When a C atom (in a molecule with no bond to the surface; bonded to 2 H and 2 C) of intact adsorbed Si(nPr)(OMe)3 on α-cristobalite SiO₂(101) surface with 4.9 single silanol groups per nm² (0.61 nm⁻² coverage) is calculated with r2SCAN ΔSCF on r2SCAN+rVV10 geometries (remark: its lab check passed, but had no case like this), the C 1s binding energy (referenced to the vacuum level of the adsorbate-free surface, calibrated to one measured line) is 291.20 eV.
When a C atom (in C6H17HfN2O; bonded to 3 H and N; one of 2 alike) of the adsorbed product of the step O-Hf(NEtMe)3* + H2O → O-Hf(NEtMe)2(OH)* + HNEtMe (earlier: Hf(NEtMe)4 binds at O-H and loses NEtMe as HNEtMe) on hydroxylated (1̄11) face of monoclinic-phase ZrO₂ bearing 4.5 bridging OH groups per square nanometer (0.75 nm⁻² coverage) is calculated with HSE06 ΔSCF on r2SCAN+rVV10 geometries (remark: its lab check passed, but had no case like this; the product may have lower forms), the C 1s binding energy (referenced to the vacuum level of the adsorbate-free surface, calibrated to one measured line) is 290.43 eV.
We ran PBEsol ΔSCF on r2SCAN+rVV10 geometries on a C atom (in CH3; bonded to 3 H, and to P of the surface) of reacted InMe3 (split into C2H6In (on In and P) and CH3 (on P)) on bare InP(110) (coverage 0.68 per nm²) (remark: its lab check passed, but had no case like this; other products may be lower) and found that its C 1s binding energy (referenced to the vacuum level of the adsorbate-free surface, calibrated to one measured line) is 289.53 eV.
We ran HSE06 ΔSCF on r2SCAN+rVV10 geometries on a C atom (bonded to 3 H and C) of intact adsorbed acetic acid on pristine (0001) facet of hexagonal-phase La₂O₃ (0.83 nm⁻² coverage) (remark: its lab check passed, but had no case like this; at best metastable, as a reacted form is lower; a little less sure, as it converged slowly) and found that its C 1s binding energy (referenced to the vacuum level of the adsorbate-free surface, calibrated to one measured line) is 289.36 eV.
When a C atom (bonded to H, C and Co, and to Si of the surface) of intact adsorbed dicobalt hexacarbonyl tert-butylacetylene on bare NiSi(010), in the setting Pnma, whose b is the shortest axis (coverage 0.44 per nm²) is calculated with RPBE ΔSCF on r2SCAN+rVV10 geometries (remark: its lab check passed, but had no case like this; the thin slab distorts; the surface is metastable, as it has a lower form; partly dissociated, with a bond stretched by over 18%; a bond of the surface opens), the EB(C 1s) (EF = 0, calibrated to one experimental line) is 282.98 eV.
We ran r2SCAN ΔSCF on r2SCAN+rVV10 geometries on a C atom (bonded to H, 2 C and Pt) of intact adsorbed Pt(MeCp)Me3 on clean Rh(111) surface (1.01 nm⁻² coverage) (remark: its lab check passed, but had no case like this; partly dissociated, with a bond stretched by over 18%) and found that its EB(C 1s) (EF = 0, calibrated to one experimental line) is 283.40 eV.
We ran HSE06 ΔSCF on r2SCAN+rVV10 geometries on a C atom (bonded to 3 H and C) of intact adsorbed acetic acid on hydroxylated (001) face of monoclinic-phase HfO₂ bearing 7.6 bridging OH groups per square nanometer (0.95 nm⁻² coverage) (remark: its lab check passed, but had no case like this; at best metastable, as a reacted form is lower) and found that its C 1s binding energy (referenced to the vacuum level of the adsorbate-free surface, calibrated to one measured line) is 291.25 eV.
When a C atom (bonded to 3 H and C; C-C 1.53 Å) of intact adsorbed Ru(EtCp)2 on bare β-Si3N4(0001) (coverage 0.67 per nm²) is calculated with HSE06 ΔSCF on r2SCAN+rVV10 geometries (remark: its lab check passed, but had no case like this; the surface is metastable, as it has a lower form; partly dissociated, with a bond stretched by over 18%), the C 1s binding energy (referenced to the vacuum level of the adsorbate-free surface, calibrated to one measured line) is 290.54 eV.
When a C atom (in C8H23HfN4; bonded to 2 H and N, and to C of the surface) of reacted Hf(NMe2)4 (split into C8H23HfN4 (on C) and H (on C)) on bare diamond(100), with symmetric dimers (2×1) (0.99 nm⁻² coverage) is calculated with r2SCAN ΔSCF on r2SCAN+rVV10 geometries (remark: its lab check passed, but had no case like this; other products may be lower), the C 1s binding energy (referenced to the vacuum level of the adsorbate-free surface, calibrated to one measured line) is 291.18 eV, the ΔBE(C 1s) vs. the substrate peak is 0.23 eV, the C 1s BE shift from the substrate line (initial-state part only) is -0.29 eV and the C 1s final-state shift vs. the substrate line is 0.52 eV.
When a C atom (bonded to 3 H and C; one of 2 alike) of intact adsorbed iPrOH on bare, unpassivated (101̄0) GaN (1.01 nm⁻² coverage) is calculated with HSE06 ΔSCF on r2SCAN+rVV10 geometries (remark: its lab check passed, but had no case like this; at best metastable, as a reacted form is lower), the C 1s binding energy (referenced to the vacuum level of the adsorbate-free surface, calibrated to one measured line) is 290.00 eV.
When a C atom (in C3H7O; bonded to H, O and 2 C) of reacted iPrOH (split into C3H7O (on Zn) and H (on O)) on hydroxylated (0001) slab of wurtzite ZnO (bridging OH: 5.6 nm⁻²) (0.92 nm⁻² coverage) is calculated with HSE06 ΔSCF on r2SCAN+rVV10 geometries (remark: the slab has an unscreened polarization field; the slab's own field lowers the top's lines by roughly 0.2 eV against the substrate's; other products may be lower), the C 1s binding energy (referenced to the vacuum level of the adsorbate-free surface, calibrated to one measured line) is 289.62 eV.
When a C atom (bonded to 2 H and 2 C; one of 2 alike) of intact adsorbed BuSH on clean Co(0001) surface (1.19 nm⁻² coverage) is calculated with r2SCAN ΔSCF on r2SCAN+rVV10 geometries (remark: its lab check passed, but had no case like this; at best metastable, as a reacted form is lower; the hole is probably overscreened in this small cell), the EB(C 1s) (EF = 0, calibrated to one experimental line) is 285.06 eV.
When a C atom (in C4H12N2Sn; bonded to 3 H and N; one of 4 alike) of the adsorbed product of the step O-H* + O-Sn(NMe2)3* → (O)2Sn(NMe2)2* + HNMe2 (earlier: Sn(NMe2)4 binds at O-H and loses NMe2 as HNMe2) on a-InGaZnO₄ with OH coverage of 6.9 nm⁻² (0.86 nm⁻² coverage) is calculated with HSE06 ΔSCF on r2SCAN+rVV10 geometries (remark: its lab check passed, but had no case like this; one small patch, and a learned potential made the glass; the surface is metastable, as it has a lower form; the product may have lower forms), the C 1s binding energy (referenced to the vacuum level of the adsorbate-free surface, calibrated to one measured line) is 289.99 eV.
When a C atom (bonded to 2 H, N and C, and to Mo of the surface) of intact adsorbed Hf(NEt2)4 on clean Mo(110) surface (0.65 nm⁻² coverage) is calculated with RPBE ΔSCF on r2SCAN+rVV10 geometries (remark: its lab check passed, but had no case like this), the EB(C 1s) (EF = 0, calibrated to one experimental line) is 285.50 eV.
When a C atom (bonded to 5 Ti at 2.00 to 2.17 Å; 2.1 Å from the defect's centre; 2.0 Å into the electrode from the electrode's outer plane) at a Ti vacancy (4.1 Å into the electrode from the electrode's outer plane) in a stack of monoclinic HfO₂(001) film with Ti₃AlC(001) top and bottom electrodes is calculated with LAK ΔSCF on r2SCAN geometries (remark: atoms' shifts narrowly missed their lab check; one small model of the interface; the stack's own moments are left out), the C 1s core-electron binding energy (CEBE) from the Fermi level, with one-line calibration to experiment is 281.57 eV and the C 1s core-level shift relative to the mean binding energy inside the defect-free electrode is -0.44 eV.
We ran RPBE ΔSCF on r2SCAN+rVV10 geometries on a C atom (in C2H5; bonded to 2 H and C, and to 3 Ta of the surface) of reacted ZnEt2 (split into C2H5Zn (on Ta) and C2H5 (on Ta)) on clean Ta(110) surface (0.81 nm⁻² coverage) (remark: its lab check passed, but had no case like this; other products may be lower) and found that its EB(C 1s) (EF = 0, calibrated to one experimental line) is 284.58 eV.
We ran RPBE ΔSCF on r2SCAN+rVV10 geometries on a C atom (bonded to 3 H and N; C-N 1.45 Å) of intact adsorbed AlH3(NMe3) on (111) surface of iridium with 25% of its fcc hollows occupied by oxygen in a 2×2 superstructure (0.98 nm⁻² coverage) (remark: its lab check passed, but had no case like this; at best metastable, as a reacted form is lower) and found that its EB(C 1s) (EF = 0, calibrated to one experimental line) is 284.38 eV.
We ran PBEsol ΔSCF on r2SCAN+rVV10 geometries on a C atom (in C2H3O2; bonded to 3 H and C) of the adsorbed product of the step OH* + AcOH → OAc* + H2O on hydroxyl-terminated beta-Ga₂O₃ (010) surface carrying 5.8 OH/nm² at terminal sites and 5.8 OH/nm² at bridging sites (0.73 nm⁻² coverage) (remark: its lab check passed, but had no case like this; the product may have lower forms) and found that its C 1s binding energy (referenced to the vacuum level of the adsorbate-free surface, calibrated to one measured line) is 290.63 eV.
When a C atom (bonded to 3 H and N; one of 6 alike) of intact adsorbed SiH(NMe2)3 on bare anatase TiO2(101) (coverage 0.86 per nm²) is calculated with PBEsol ΔSCF on r2SCAN+rVV10 geometries (remark: its lab check passed, but had no case like this; at best metastable, as a reacted form is lower), the C 1s binding energy (referenced to the vacuum level of the adsorbate-free surface, calibrated to one measured line) is 290.78 eV.
When a C atom (bonded to O and Ni, and to Cu of the surface; one of 3 alike) of intact adsorbed Ni(CO)4 on clean Cu(111) surface (1.14 nm⁻² coverage) is calculated with r2SCAN ΔSCF on r2SCAN+rVV10 geometries (remark: its lab check passed, but had no case like this), the EB(C 1s) (EF = 0, calibrated to one experimental line) is 286.01 eV.
When a C atom (bonded to 3 H and Al) of intact adsorbed AlMeCl2 on bare TiN(100) (coverage 0.86 per nm²) is calculated with PBEsol ΔSCF on r2SCAN+rVV10 geometries (remark: its lab check passed, but had no case like this), the EB(C 1s) (EF = 0, calibrated to one experimental line) is 284.47 eV.
We ran r2SCAN ΔSCF on r2SCAN+rVV10 geometries on a C atom (in C4H12NSi; bonded to 3 H and C; one of 2 alike) of the adsorbed product of the step SiH2(NEt2)2 → SiH2(NEt2)* + NEt2* on clean (100) surface of germanium with p(2×2) ordering of buckled dimers (0.78 nm⁻² coverage) (remark: its lab check passed, but had no case like this; the product may have lower forms) and found that its C 1s binding energy (referenced to the vacuum level of the adsorbate-free surface, calibrated to one measured line) is 289.14 eV.
We ran r2SCAN ΔSCF on r2SCAN+rVV10 geometries on a C atom (in C2H5; bonded to 3 H and C) of reacted ZnEt2 (split into C2H5Zn (on O) and C2H5 (on Al)) on clean amorphous Al₂O₃ surface (0.90 nm⁻² coverage) (remark: its lab check passed, but had no case like this; one small patch, and a learned potential made the glass; other products may be lower) and found that its C 1s binding energy (referenced to the vacuum level of the adsorbate-free surface, calibrated to one measured line) is 290.07 eV.
When a C atom (bonded to 3 H and N; one of 8 alike) of intact adsorbed Zr(NMe2)4 on (2×1)-reconstructed Si(100) surface with one Si–NH₂ and one Si–H per dimer, all Si–NH₂ on the same side of the row (0.85 nm⁻² coverage) is calculated with r2SCAN ΔSCF on r2SCAN+rVV10 geometries (remark: its lab check passed, but had no case like this), the C 1s binding energy (referenced to the vacuum level of the adsorbate-free surface, calibrated to one measured line) is 289.71 eV.